DFT results

r²SCAN+rVV10 run on Na₂CeSb₂S₆ (space group C2/m) finished: cell volume per atom = 24.7 A^3/atom
r²SCAN run on cadmium palladium fluoride CdPdF₄ (space group I4/mcm) finished: E(VB) − E(VB−1) = 0.01 eV
r²SCAN run on intermetallic Pd₅In (space group Cmmm) finished: modulus of rigidity = 47.6 GPa, E = 131 GPa, Poisson's coefficient ν = 0.37, ρ_calc = 11.5 g cm⁻³, inverse volume compressibility = 169 GPa, elastic anisotropy (universal index) = 1.7
r²SCAN+U run on Pu₂Br₃F (space group C2/m) finished: absolute difference between majority- and minority-spin VBM energies = 4.01 eV, energy separation between the spin-up and spin-down conduction band minima = 0.67 eV
r²SCAN+U run on copper nickel manganese oxide CuNiMnO₄ (space group Imma) finished: copper site moment = -0.54 Bohr magnetons, nickel site moment = 1.56 Bohr magnetons, manganese site moment = 2.75 Bohr magnetons
r²SCAN+rVV10 run on potassium mercury plutonium sulfide KHgPuS₃ (space group Cmcm) finished: me* along c = 2.2 m₀, me* along a = 6.6 m₀
r²SCAN+rVV10 run on rubidium barium strontium chloride Rb₂BaSrCl₆ (space group P2₁/c) finished: Rb 4p orbital occupancy per atom = 6.0, barycentre of the filled part of the Rb 4p band referenced to the valence band edge Ev = -8.13 eV, Ba 5p orbital occupancy per atom = 6.0, barycentre of the filled part of the Ba 5p band referenced to the valence band edge Ev = -9.98 eV, Cl 3p orbital occupancy per atom = 5.8, barycentre of the filled part of the Cl 3p band referenced to the valence band edge Ev = -0.56 eV
r²SCAN+rVV10 run on PdH2I4 (space group P-1) finished: cell volume per atom = 30.2 A^3/atom
r²SCAN+rVV10 shifted to the HSE06 gap run on Mg₂Cd₂TeSe₃ (space group C2) finished: RI at 589 nm (vibration direction 17° from a) = 2.50, real part of the refractive index for E ∥ b at 589 nm = 2.50, index of refraction at 589 nm for light polarized 43° from the c-axis = 2.51
r²SCAN run on intermetallic MgNbCo₂ (space group P4/mmm) finished: interband ε2 at 3 eV = 21, interband ε2 at 5 eV = 10
r²SCAN run on Er2Cu(SO4)2(TeO3)2 (space group P-1) finished: Cu spin moment magnitude (with SOC, without 4f moments) = 0.68 Bohr magnetons
r²SCAN run on EuHf(BO3)2 (space group R-3) finished: Vzz at the Eu nucleus = -4.11 ×10²¹ V/m², Eu-site field-gradient asymmetry parameter = 0.00, absolute value of the nuclear quadrupole coupling constant of europium = 89.7 MHz, maximum europium nuclear quadrupole resonance (NQR) frequency = 26.9 MHz, Vzz at the Hf nucleus = -4.03 ×10²¹ V/m², Hf-site field-gradient asymmetry parameter = 0.00
r²SCAN run on intermetallic Ag₂RhGa (space group P4/mmm) finished: modulus of rigidity = 54.3 GPa, E = 145 GPa, Poisson's coefficient ν = 0.33, ρ_calc = 10.4 g cm⁻³, inverse volume compressibility = 144 GPa, elastic anisotropy (universal index) = 1.0
r²SCAN run on potassium rhodium arsenide KRh₂As₂ (space group I4/mmm) finished: average K Bader charge = 0.80 e, average Rh Bader charge = -0.21 e, average As Bader charge = -0.19 e
r²SCAN run on yttrium magnesium sulfide Y₃Mg₄S₈ (space group C2/m) finished: elastic stiffness constant C44 = 35.3 GPa, elastic stiffness constant C55 = 37.4 GPa, elastic stiffness constant C66 = 40.8 GPa, elastic stiffness constant C15 = 1.8 GPa, elastic stiffness constant C25 = -0.8 GPa, elastic stiffness constant C35 = 1.9 GPa
r²SCAN run on intermetallic ZrCu₄In (space group F4̄3m) finished: heat of formation = -0.16 eV/atom
r²SCAN+U run on TiGeVO₆ (space group P4₂nm) finished: bulk modulus B = 232 GPa
r²SCAN+rVV10 shifted to the HSE06 gap run on manganese protactinium sulfide MnPa₂S₆ (space group Pnnm) finished: calculated onset energy in excess of the band gap Eg = 0.00 eV, absorption threshold for vertical transitions at α = 10 μm⁻¹ = 2.08 eV, direct contribution to the absorption coefficient at 589 nm = 13 per μm, limiting efficiency of a 0.5-micrometre-thick solar cell based on the direct absorption spectrum = 23.6 %
r²SCAN run on CmNi₂Pt₃ (space group P6/mmm) finished: average Bader volume of Cm = 19.1 Å³, mean Ni Bader volume = 11.4 Å³, mean Pt Bader volume = 18.8 Å³
r²SCAN+rVV10 run on Yb₃P₂S₈ (space group P3̄m1) finished: heat of formation = -1.27 eV/atom
r²SCAN+rVV10 run on Mg₄Te₃Se (space group P4̄m2) finished: E(VB) − E(VB−1) = 0.00 eV
r²SCAN run on intermetallic YPtIn₅ (space group P4/mmm) finished: elastic stiffness constant C11 = 132 GPa, elastic stiffness constant C12 = 40.2 GPa, elastic stiffness constant C13 = 55.4 GPa, elastic stiffness constant C33 = 120 GPa, elastic stiffness constant C44 = 21.6 GPa, elastic stiffness constant C66 = 30.7 GPa
r²SCAN run on calcium iridium germanide Ca₃Ir₄Ge₄ (space group Immm) finished: cell volume per atom = 19.6 A^3/atom
r²SCAN run on Tl₂Ni(CN)₄ (space group P2₁/c) finished: calculated minimum direct band gap with spin-orbit coupling = 2.43 eV